r²SCAN gives a Zn atom (bonded to 4 O; 3.87 Å from the defect) at interstitial H (charge -1; as a hydroxyl; nearest metals Zn at 2.5 Å, Zn at 2.5 Å, Zn at 2.6 Å, Zn at 2.7 Å and In at 2.9 Å) in amorphous indium-zinc oxide (1:5 In:Zn) (remark: not checked against measurements; a learned potential made the glass; it may ionize in a larger cell; metals trap two of the electrons, and in HSE06 such forms are almost never as stable as charge +1; includes a lasting rearrangement of the glass; without the cell's charged background, about 0.2 eV higher per unit of positive charge; with the core hole its sign may differ) a Zn 1s XPS binding energy shift (initial-state approximation) referenced to the mean of all Zn sites in the defect-free film of 0.13 eV and a ΔEB(Zn 1s, initial state) with respect to the same site in the defect-free cell of 0.02 eV. r²SCAN gives a Zn atom (with a share of the trapped electrons; neighbours O at 1.97, 2.03 and 2.09 Å; nearest metal Ga at 2.43 Å; 1.87 Å from the defect) at an O vacancy with one H 2.8 Å away (charge -1; as H on metal; the missing O was bonded to 2 Ga and 1 Zn; the metals nearest to the vacant site are Ga at 1.5 Å, Zn at 1.9 Å, Ga at 2.1 Å, Zn at 3.3 Å and Ga at 3.4 Å) in amorphous gallium-zinc oxide (1:1 Ga:Zn) (remark: not checked against measurements; a learned potential made the glass; metals trap two of the electrons; without the cell's charged background, about 0.2 eV higher per unit of positive charge; with the core hole its sign may differ) a Zn 1s XPS binding energy shift (initial-state approximation) referenced to the mean of all Zn sites in the defect-free film of 0.53 eV and a ΔEB(Zn 1s, initial state) with respect to the same site in the defect-free cell of 0.44 eV. r²SCAN predicts that a Zn atom (bonded to 4 O; 3.68 Å from the defect) at an O vacancy (charge 0; the missing O was bonded to 2 Ga and 1 Zn; nearest metals Ga at 1.0 Å, Ga at 2.0 Å, Zn at 2.4 Å, Zn at 3.1 Å and Zn at 3.6 Å) in amorphous mixed oxide of indium, gallium and zinc in the atomic proportions 1:3:6 (remark: not checked against measurements; a learned potential made the glass; with the core hole its sign may differ) has a Zn 1s XPS binding energy shift (initial-state approximation) referenced to the mean of all Zn sites in the defect-free film of 0.46 eV and a ΔEB(Zn 1s, initial state) with respect to the same site in the defect-free cell of -0.23 eV. r²SCAN predicts that a Zn atom (bonded to 4 O; 2.55 Å from the defect) (the higher in shift of 2 such) at interstitial H (charge -1; as a hydroxyl; nearest metals Zn at 2.6 Å, Zn at 2.6 Å, In at 2.6 Å, In at 2.8 Å and In at 2.8 Å) in amorphous mixed oxide of indium, gallium and zinc in the atomic proportions 2:1:3 (remark: not checked against measurements; a learned potential made the glass; it may ionize in a larger cell; metals trap two of the electrons, and in HSE06 such forms are almost never as stable as charge +1; includes a lasting rearrangement of the glass; without the cell's charged background, about 0.2 eV higher per unit of positive charge; with the core hole its sign may differ) has a Zn 1s XPS binding energy shift (initial-state approximation) referenced to the mean of all Zn sites in the defect-free film of 0.43 eV and a ΔEB(Zn 1s, initial state) with respect to the same site in the defect-free cell of 0.29 eV.